crystal; space group; theory; result
CaZn11; I4_1/amd; DFT (r2SCAN); "single-axis rms displacement u_rms (Ca, 0 K) 0.053 angstrom; single-axis rms displacement u_rms (Zn, 0 K) 0.047 angstrom"
Ti5Si3; I4/mcm; DFT (r2SCAN); "single-axis rms displacement u_rms (Ti, 0 K) 0.041 angstrom; single-axis rms displacement u_rms (Si, 0 K) 0.046 angstrom"
NaCl-type LiI; -; r2SCAN+rVV10; "single-axis rms displacement u_rms (Li, 0 K) 0.118 angstrom; single-axis rms displacement u_rms (I, 0 K) 0.047 angstrom"
Aurivillius-phase SrBi2Ta2O9; Cmc2_1; DFT (r2SCAN); "single-axis rms displacement u_rms (Sr, 0 K) 0.039 angstrom; single-axis rms displacement u_rms (Bi, 0 K) 0.033 angstrom; single-axis rms displacement u_rms (Ta, 0 K) 0.027 angstrom; single-axis rms displacement u_rms (O, 0 K) 0.059 angstrom"
β-Ta3Ge; -; DFT (r2SCAN); "single-axis rms displacement u_rms (Ta, 0 K) 0.028 angstrom; single-axis rms displacement u_rms (Ge, 0 K) 0.034 angstrom"
La3TaO7; P-1; DFT (r2SCAN); "single-axis rms displacement u_rms (La, 0 K) 0.033 angstrom; single-axis rms displacement u_rms (Ta, 0 K) 0.028 angstrom; single-axis rms displacement u_rms (O, 0 K) 0.059 angstrom"
monoclinic LaTaO4; -; DFT (r2SCAN); "single-axis rms displacement u_rms (La, 0 K) 0.034 angstrom; single-axis rms displacement u_rms (Ta, 0 K) 0.028 angstrom; single-axis rms displacement u_rms (O, 0 K) 0.057 angstrom"
Sr7CaRh2O12; R32; DFT (r2SCAN); "single-axis rms displacement u_rms (Sr, 0 K) 0.039 angstrom; single-axis rms displacement u_rms (Ca, 0 K) 0.045 angstrom; single-axis rms displacement u_rms (Rh, 0 K) 0.030 angstrom; single-axis rms displacement u_rms (O, 0 K) 0.058 angstrom"
Gd2GeO5; P2_1/c; DFT (r2SCAN); "single-axis rms displacement u_rms (Gd, 0 K) 0.031 angstrom; single-axis rms displacement u_rms (Ge, 0 K) 0.034 angstrom; single-axis rms displacement u_rms (O, 0 K) 0.058 angstrom"
KCuS; Pnma; r2SCAN+rVV10; "single-axis rms displacement u_rms (K, 0 K) 0.070 angstrom; single-axis rms displacement u_rms (Cu, 0 K) 0.057 angstrom; single-axis rms displacement u_rms (S, 0 K) 0.063 angstrom"
ZnV2O4; I41/a; r2SCAN+U; "single-axis rms displacement u_rms (Zn, 0 K) 0.040 angstrom; single-axis rms displacement u_rms (V, 0 K) 0.038 angstrom; single-axis rms displacement u_rms (O, 0 K) 0.051 angstrom"
CaSn(H2PO2)6; R-3; r2SCAN+rVV10; "single-axis rms displacement u_rms (Ca, 0 K) 0.055 angstrom; single-axis rms displacement u_rms (Sn, 0 K) 0.039 angstrom; single-axis rms displacement u_rms (H, 0 K) 0.148 angstrom; single-axis rms displacement u_rms (P, 0 K) 0.057 angstrom; single-axis rms displacement u_rms (O, 0 K) 0.074 angstrom"
Fe3Ge2; R-3m; DFT (r2SCAN); "single-axis rms displacement u_rms (Fe, 0 K) 0.040 angstrom; single-axis rms displacement u_rms (Ge, 0 K) 0.040 angstrom"
MgGaVO4; P4_122; r2SCAN+U; "single-axis rms displacement u_rms (Mg, 0 K) 0.047 angstrom; single-axis rms displacement u_rms (Ga, 0 K) 0.035 angstrom; single-axis rms displacement u_rms (V, 0 K) 0.036 angstrom; single-axis rms displacement u_rms (O, 0 K) 0.051 angstrom"
rock-salt LuN; -; DFT (r2SCAN); "single-axis rms displacement u_rms (Lu, 0 K) 0.028 angstrom; single-axis rms displacement u_rms (N, 0 K) 0.053 angstrom"
PdGeS; Pca2_1; DFT (r2SCAN); "single-axis rms displacement u_rms (Pd, 0 K) 0.033 angstrom; single-axis rms displacement u_rms (Ge, 0 K) 0.038 angstrom; single-axis rms displacement u_rms (S, 0 K) 0.046 angstrom"
CaB2S4; Pbcn; DFT (r2SCAN); "single-axis rms displacement u_rms (Ca, 0 K) 0.064 angstrom; single-axis rms displacement u_rms (B, 0 K) 0.063 angstrom; single-axis rms displacement u_rms (S, 0 K) 0.060 angstrom"
Bi2O2(SeO4); Ccce; DFT (r2SCAN); "single-axis rms displacement u_rms (Bi, 0 K) 0.033 angstrom; single-axis rms displacement u_rms (Se, 0 K) 0.036 angstrom; single-axis rms displacement u_rms (O, 0 K) 0.063 angstrom"
ordered Rb0.5K0.5TlO; Cm; DFT (r2SCAN); "single-axis rms displacement u_rms (Rb, 0 K) 0.051 angstrom; single-axis rms displacement u_rms (K, 0 K) 0.063 angstrom; single-axis rms displacement u_rms (Tl, 0 K) 0.039 angstrom; single-axis rms displacement u_rms (O, 0 K) 0.067 angstrom"
Ti2Cu; I4/mmm; DFT (r2SCAN); "single-axis rms displacement u_rms (Ti, 0 K) 0.042 angstrom; single-axis rms displacement u_rms (Cu, 0 K) 0.049 angstrom"
hcp Hf; P63/mmc; DFT (r2SCAN); single-axis rms displacement u_rms (Hf, 0 K) 0.031 angstrom
Na2Se2; P6_3/mmc; r2SCAN+rVV10; "single-axis rms displacement u_rms (Na, 0 K) 0.073 angstrom; single-axis rms displacement u_rms (Se, 0 K) 0.051 angstrom"
V6Si5; Ibam; DFT (r2SCAN); "single-axis rms displacement u_rms (V, 0 K) 0.039 angstrom; single-axis rms displacement u_rms (Si, 0 K) 0.045 angstrom"
Ba2TaVO6; I4/mmm; r2SCAN+U; "single-axis rms displacement u_rms (Ba, 0 K) 0.034 angstrom; single-axis rms displacement u_rms (Ta, 0 K) 0.026 angstrom; single-axis rms displacement u_rms (V, 0 K) 0.036 angstrom; single-axis rms displacement u_rms (O, 0 K) 0.056 angstrom"
CsLuCdTe3; Cmcm; r2SCAN+rVV10; "single-axis rms displacement u_rms (Cs, 0 K) 0.051 angstrom; single-axis rms displacement u_rms (Lu, 0 K) 0.038 angstrom; single-axis rms displacement u_rms (Cd, 0 K) 0.045 angstrom; single-axis rms displacement u_rms (Te, 0 K) 0.041 angstrom"
YIn3Se4; R-3m; r2SCAN+rVV10; "single-axis rms displacement u_rms (Y, 0 K) 0.041 angstrom; single-axis rms displacement u_rms (In, 0 K) 0.052 angstrom; single-axis rms displacement u_rms (Se, 0 K) 0.047 angstrom"
Gd5As2O10I; C2/m; DFT (r2SCAN); "single-axis rms displacement u_rms (Gd, 0 K) 0.032 angstrom; single-axis rms displacement u_rms (As, 0 K) 0.037 angstrom; single-axis rms displacement u_rms (O, 0 K) 0.058 angstrom; single-axis rms displacement u_rms (I, 0 K) 0.042 angstrom"
spinel CdSc2S4; -; DFT (r2SCAN); "single-axis rms displacement u_rms (Cd, 0 K) 0.043 angstrom; single-axis rms displacement u_rms (Sc, 0 K) 0.048 angstrom; single-axis rms displacement u_rms (S, 0 K) 0.051 angstrom"
CoPt3O6; Cmmm; r2SCAN+U; "single-axis rms displacement u_rms (Co, 0 K) 0.044 angstrom; single-axis rms displacement u_rms (Pt, 0 K) 0.024 angstrom; single-axis rms displacement u_rms (O, 0 K) 0.048 angstrom"
La3Al5S12; Ia-3d; DFT (r2SCAN); "single-axis rms displacement u_rms (La, 0 K) 0.037 angstrom; single-axis rms displacement u_rms (Al, 0 K) 0.052 angstrom; single-axis rms displacement u_rms (S, 0 K) 0.051 angstrom"
La4O4S3; Amm2; DFT (r2SCAN); "single-axis rms displacement u_rms (La, 0 K) 0.033 angstrom; single-axis rms displacement u_rms (O, 0 K) 0.057 angstrom; single-axis rms displacement u_rms (S, 0 K) 0.056 angstrom"
TlGaI4; P21/c; r2SCAN+rVV10; "single-axis rms displacement u_rms (Tl, 0 K) 0.054 angstrom; single-axis rms displacement u_rms (Ga, 0 K) 0.050 angstrom; single-axis rms displacement u_rms (I, 0 K) 0.053 angstrom"